Formula	Case	Theory	Remark	Result
θ-TaN(0001), with a full layer of NH in the places of the next N	reaction N-H* + HfCl4 → N-HfCl3* + HCl (first ligand exchange), surface cell area 0.89 nm²	r²SCAN+rVV10	this method missed its lab check on barriers; its electronic state is in doubt	barrier height referenced to the adsorbed state 0.43 eV; activation energy of the reverse reaction starting from the adsorbed products 0.52 eV; overall energy barrier including desorption (largest rise from any state to a later one) 0.47 eV
methylated a-SiO$_2$ (SiOCH model) with 2.8 Si-CH$_3$ and 1.4 OH per nm²	reaction MoF6 → MoF5* + F* (opening one of the surface's Si-O bonds), 1.45 nm² surface unit cell	ωB97M-V//r²SCAN+rVV10	r2SCAN+rVV10 missed its lab check on barriers; one patch of a glass that a learned potential made; the slab may have a lower form	surface reaction barrier starting from the adsorbed state 0.89 eV; transition-state level, with the zero of energy at the separated reactants 0.40 eV
adsorbate-free Si$_{0.5}$Ge$_{0.5}$(001)-(2×1) with its in-plane lattice constrained to that of Si (−2.0%)	reaction Si2H6(g) → Si2H5* + H* (dissociative adsorption) at the two atoms of one dimer (bare Si and bare Si), surface cell area 2.36 nm²	HSE06-D3(BJ)//r²SCAN+rVV10	r2SCAN+rVV10 missed its lab check on barriers; one random arrangement of the alloy	barrier height referenced to the adsorbed state 0.19 eV; ΔE‡ measured from the infinitely separated reactants -0.58 eV; reverse barrier height E$_b$,rev 2.11 eV; overall energy barrier (largest rise from any state to a later one) 0.19 eV
silicon (100) surface, 2×1 dimer reconstruction, with one hydrogen atom on each dimer atom	reaction MoOF4 → MoOF3* + F* (opening one of the surface's Si-Si bonds), 1.18 nm² surface unit cell	HSE06-D3(BJ)//r²SCAN+rVV10	r2SCAN+rVV10 missed its lab check on barriers; a lower path may exist; a spin crossing wasn't calculated; a structure isn't fully relaxed; an electron probably moves on adsorption	surface reaction barrier starting from the adsorbed state 1.04 eV
hydroxylated monoclinic ZrO$_2$ ($\bar{1}$11) surface with a bridging OH density of 4.5 nm⁻²	reaction C4H12NSi* + H2 → C4H13NSi + H* at a full inhibitor layer of bis(dimethylamino)dimethylsilane (bound by SiMe2(NMe2)2 + H* → SiC4H12N* + C2H7N; 2.3 per nm²), 1.33 nm² surface unit cell	optB88-vdW//r²SCAN+rVV10	r2SCAN+rVV10 missed its lab check on layers' densities and losses; a higher saddle may lie on the way	surface reaction barrier starting from the adsorbed state 1.91 eV; transition-state level, with the zero of energy at the separated reactants 1.79 eV
adsorbate-free Si$_{0.25}$Ge$_{0.75}$(001)-(2×1) with its in-plane lattice constrained to that of Si (−3.0%)	reaction SiH3CH3(g) → SiH2CH3* + H* (dissociative adsorption) at the two atoms of one dimer (bare Si and bare Si), surface cell area 2.36 nm²	RPBE//r²SCAN+rVV10	r2SCAN+rVV10 missed its lab check on barriers; one random arrangement of the alloy	barrier height referenced to the adsorbed state 0.39 eV; ΔE‡ measured from the infinitely separated reactants 0.42 eV; reverse barrier height E$_b$,rev 1.91 eV; overall energy barrier (largest rise from any state to a later one) 0.42 eV
bare α-Al2O3(0001)	ligand transfer O* + SiF4 → O-SiF3* + F*, which hands F to a top Al atom (originally bonded to 3 O), 1.37 nm² cell	r²SCAN+rVV10	not checked against measurements; the saddle may be that of another motion	E(TS) − E(adsorbed state) 0.43 eV; relative energy of the transition state, with the separated reactants as zero -1.87 eV; transition-state energy relative to the final state, E$_{TS}$ − E$_{FS}$ 1.42 eV
otherwise H-terminated Ge(110)	reaction Cl* + H* → HCl(g) (recombinative desorption) at two bonded surface atoms (Ge-Cl and Sn-H), surface cell area 1.36 nm²	r²SCAN+rVV10	this method missed its lab check on barriers	activation barrier 1.75 eV; activation energy of the reverse reaction starting from the adsorbed products 0.32 eV
clean Si(001)-2×1, strained by +3.0% in its plane	reaction 2 Sb (top layer) → Sb2(g) + a dimer vacancy (desorption of a group V dimer) at the two atoms of one dimer (bare Sb and bare Sb), 2.51 nm² cell	rev-vdW-DF2//r²SCAN+rVV10	not checked against measurements; no saddle was found	activation barrier 5.39 eV
clean AlN(10-10)	reaction Al(CH3)3(g) → Al(CH3)2* + CH3* (dissociative adsorption; Al(CH3)2 goes to the N atom and CH3 to the Al atom) at two bonded surface atoms (bare Al and bare N), 1.23 nm² cell	HSE06-D3(BJ)//r²SCAN+rVV10	r2SCAN+rVV10 missed its lab check on barriers	barrier height referenced to the adsorbed state 0.07 eV; ΔE‡ measured from the infinitely separated reactants -3.17 eV; reverse barrier height E$_b$,rev 0.17 eV
amorphous HfO$_2$ with 6.7 OH/nm²	reaction C3H9Si* + H2O → C3H10OSi + H* at a full inhibitor layer of (dimethylamino)trimethylsilane (bound by SiMe3(NMe2) + H* → SiC3H9* + C2H7N; 2.5 per nm²), 1.19 nm² surface unit cell	rev-vdW-DF2//r²SCAN+rVV10	r2SCAN+rVV10 missed its lab check on layers' densities and losses; a higher saddle may lie on the way; one patch of a glass that a learned potential made	surface reaction barrier starting from the adsorbed state 1.71 eV; transition-state level, with the zero of energy at the separated reactants 0.86 eV
Mo(110) (clean surface)	reaction [O]* + Mo(NMe2)4 → NMe2* + [O]Mo(NMe2)3 (Mo(NMe2)4 = tetrakis(dimethylamido)molybdenum) at a full inhibitor layer of acetic acid (bound by AcOH → C2H3O* + O* + ½ H2; 3.9 per nm²), 1.54 nm² surface unit cell	rev-vdW-DF2//r²SCAN+rVV10	not checked against measurements; from a constrained structure, not a true saddle; the adsorbed precursor is ionized, so this holds only at about one per cell; the true top may be higher	surface reaction barrier starting from the adsorbed state 1.82 eV
clean iridium (111) surface	reaction MoF6 → MoF5* + F* (dissociative adsorption), surface cell area 1.02 nm²	RPBE//r²SCAN+rVV10	r2SCAN+rVV10 missed its lab check on barriers; a lower path may exist; other bonds change too	barrier height referenced to the adsorbed state 0.77 eV; ΔE‡ measured from the infinitely separated reactants 1.29 eV; reverse barrier height E$_b$,rev 0.17 eV; overall energy barrier (largest rise from any state to a later one) 1.29 eV
beta-Si$_3$N$_4$ (0001) surface, 6.0 NH$_2$/nm² + 6.0 NH/nm²	reaction N-SiH2Cl* + N2H4 → N-SiH2(NHNH2)* + HCl (co-reactant's ligand exchange; following N-H* + SiH2Cl2 → N-SiH2Cl* + HCl; the grafted Si is bonded to one NH of the surface), surface cell area 1.50 nm²	ωB97M-V//r²SCAN+rVV10 with a CCSD(T) cluster correction	r2SCAN+rVV10 missed its lab check on barriers	barrier height referenced to the adsorbed state 0.59 eV; ΔE‡ measured from the infinitely separated reactants 0.14 eV
bare tetragonal SrTiO3(001), TiO2-ended	etch step HF(g) → F (on 1 Ti) + H (on 1 O) (HF splitting its H-F bond, starting over Ti and O), 1.21 nm² cell	r²SCAN+rVV10	not checked against measurements; no saddle was found	reaction barrier with respect to the path's starting point 0.00 eV
Cu(111) with 1.1×10¹⁴ F/cm² on its terrace	etch step *Cu + *F → CuF(g) (the Cu is an adatom, and takes F from the terrace), surface unit cell of 0.88 nm²	rev-vdW-DF2//r²SCAN+rVV10	not checked against measurements	activation barrier 0.13 eV; E$_a$,rev (from the adsorbed products) 0.19 eV; overall barrier including desorption (largest rise from any state to a later one) 2.37 eV